compound, space group, system, experiment, functional, remark, result
Mo2S3Se, No. 164, (0001)-plane biaxial strain: +2%, -, GFN1-xTB (tight binding), doubtful: it relaxed to a cell whose proportions differ from the given one's by over 8%, "directionally averaged hole effective mass (harmonic mean) 1.124 mₑ; strain energy per atom 7.951 meV/atom; average in-plane normal stress (+ tensile, − compressive) 3.358 GPa"
AlAs6Ga5, No. 8, (001)-plane biaxial strain: -0.5%, -, GGA-PBE, -, "directionally averaged hole effective mass (harmonic mean) 0.085 mₑ; strain energy per atom 0.476 meV/atom; average in-plane normal stress (+ tensile, − compressive) -0.626 GPa"
MgSiO3 (magnesium metasilicate), No. 12, "+2.25% uniaxial deformation along [010], cell otherwise fixed", -, GGA-PBEsol, -, directionally averaged hole effective mass (harmonic mean) 2.634 mₑ; strain energy per atom 5.141 meV/atom; uniaxial stress (tension positive) 7.132 GPa
Si, C2/m, "+3.6% uniaxial strain along [100], other dimensions held", unstrained Si (Fd-3m): hole mass = 0.54 m_e, GFN1-xTB (tight binding), -, directionally averaged hole effective mass (harmonic mean) 0.368 mₑ; strain energy per atom 9.782 meV/atom; uniaxial stress (tension positive) 3.660 GPa
Mo2SSe2Te, No. 156, -, -, GGA-PBEsol, -, directionally averaged hole effective mass (harmonic mean) 1.010 mₑ
P2S3 (diphosphorus trisulfide), No. 62, same cell size and shape as P2Se3, -, PBE+D3(BJ), doubtful, directionally averaged hole effective mass (harmonic mean) 0.522 mₑ
InN2Sc, No. 156, -, -, DFT-LDA, -, directionally averaged hole effective mass (harmonic mean) 0.603 mₑ
Cl8InTa, No. 3, -, -, LAK, doubtful, directionally averaged hole effective mass (harmonic mean) 2.696 mₑ
Pb4SeTe5Zn2, No. 6, (010)-plane biaxial strain: -2.4%, -, GLLB-SC, -, directionally averaged hole effective mass (harmonic mean) 0.316 mₑ
GeSSeSn, No. 26, -, -, rev-vdW-DF2, -, directionally averaged hole effective mass (harmonic mean) 0.387 mₑ
CuITe2, No. 14, "[001], [010] shear strain component = +4.5%", -, PBE+D3(BJ), doubtful: it relaxed to a cell whose proportions differ from the given one's by over 8%, directionally averaged hole effective mass (harmonic mean) 0.792 mₑ; strain energy per atom 2.915 meV/atom; shear stress component 0.706 GPa
Ga3LuO6, No. 8, (010)-plane biaxial strain: +2.4%, -, GGA-PBE, doubtful, directionally averaged hole effective mass (harmonic mean) 4.572 mₑ; strain energy per atom 11.14 meV/atom
SrAl2ZrO6, Imm2, at 6 GPa, -, GGA-PBEsol, doubtful, directionally averaged hole effective mass (harmonic mean) 1.315 mₑ
In2O7Sn2, No. 227, -, -, r²SCAN, -, directionally averaged hole effective mass (harmonic mean) 0.896 mₑ
InGaAl2O6, Cm, -1% uniaxial strain along [100], -, PBE+D3, doubtful, directionally averaged hole effective mass (harmonic mean) 0.905 mₑ
Y2InN3, Immm, -, -, GGA-PBEsol, doubtful, directionally averaged hole effective mass (harmonic mean) 0.543 mₑ
ZnSiN2 (zinc silicon nitride), No. 14, -, -, PBE+U, doubtful, directionally averaged hole effective mass (harmonic mean) 1.171 mₑ
w-aluminum nitride, -, -, -, DFT-LDA, -, directionally averaged hole effective mass (harmonic mean) 0.702 mₑ
CdGe4O10Zn, No. 38, "under biaxial strain of -2.4% in the (001) plane, other dimensions fixed", -, DFT-LDA, doubtful, directionally averaged hole effective mass (harmonic mean) 1.260 mₑ
Ge4S2SeTe, No. 6, (001)-plane biaxial strain: +1%, -, rev-vdW-DF2, -, "directionally averaged hole effective mass (harmonic mean) 0.832 mₑ; strain energy per atom 1.160 meV/atom; average in-plane normal stress (+ tensile, − compressive) 0.805 GPa"
HfO8SiZr2, No. 82, external pressure of 5 GPa, -, WC, -, directionally averaged hole effective mass (harmonic mean) 2.078 mₑ
BaMgNNa2O8P, No. 143, -, -, GGA-PBE, doubtful, directionally averaged hole effective mass (harmonic mean) 3.245 mₑ
B2AlAs3, Imm2, -, -, vdW-DF, -, directionally averaged hole effective mass (harmonic mean) 0.240 mₑ; isotropic shear modulus μ (Hill approximation) 73.44 GPa; Hill-averaged Young's modulus 172.9 GPa; Poisson's ratio (Hill) 0.177; empirical-model Hv 11.09 GPa
Hf2O8SiSn, No. 119, -, -, GGA-PBE, -, directionally averaged hole effective mass (harmonic mean) 3.711 mₑ